DFT results

r2SCAN+rVV10 gives N in place of O at the head-to-tail 90° domain wall on (011) in polar orthorhombic (Pca21) Hf0.5Zr0.5O2 (a twin that exchanges b and c, by the operation (a,c,b), cations ordered in planes that alternate along a, charge -1, defect at (0.25, 0.75, 0.75) of the non-polar parent's cell, 3-fold O site, one defect per 75 Å² of wall, wall moving with oxygen staying in its cation tetrahedron) (remark: not checked against measurements; the periodic cell distorts the wall's potential step; the wall slides freely from some places; uncorrected for its images' field, which can attract the wall) a highest overall climb for the wall to pass the defect (easier direction) of 0.178 eV and a highest overall climb for the wall to pass the defect (harder direction) of 0.210 eV.